Simulation summary

Calculations on Ti$_6$Mn$_5$Fe (Immm) with r2SCAN meta-GGA yield a V$_{zz}$ at the Fe nucleus of -0.13 ×10²¹ V/m² and a quadrupole asymmetry parameter for iron of 0.16.
With r2SCAN meta-GGA, we obtain for ScZrFeNi (F-43m) a spectral position of the reflectivity minimum of 430 nm and a reflectivity at the dip of 43 %.
Calculations on LiInThBr6 (P-31c) with r²SCAN+rVV10 yield a K$_0$ of 16 GPa.
Calculations on YRhAg$_2$ (I4/mmm) with r2SCAN meta-GGA yield a DOS(E$_F$) of 0.30 per eV per atom.
Calculations on Sc2TiCo2 (C2/c) with r2SCAN meta-GGA yield a net magnetization of 0.0 μ_B/atom.
Calculations on La$_5$PtIn$_2$ (Pbam) with r2SCAN meta-GGA yield an ω$_p$ of 2.01 eV, a v$_F$,rms of 2.15 ×10⁵ m/s, a λ × ρ$_0$ of 28.4 ×10⁻¹⁶ Ω m², a smallest intraband plasma frequency of 1.82 eV, a plasma frequency along the direction where it is highest of 2.30 eV and a resistivity scaling figure of merit ρλ for the best axis of 21.1 ×10⁻¹⁶ Ω m².
With r2SCAN meta-GGA, we obtain for Na$_2$MnRh$_2$S$_6$ (C2/m) a pressure derivative of the band gap of 26.0 meV/GPa, a calculated band gap volume deformation potential of -1.27 eV, a calculated derivative of the smallest direct gap with respect to ln V of -1.19 eV, a volume dependence of the magnetic moment, ∂ln m/∂ln V of 0.42 and a bulk modulus of elasticity of 49.0 GPa.
With r2SCAN meta-GGA, we obtain for KNaMg$_2$Si$_4$O$_{10}$F$_2$ (C2/m) an electron m* (∥ a) of 0.48 m_e, an electron effective mass along b of 0.49 m_e and an electron effective mass perpendicular to the ab plane of 0.56 m_e.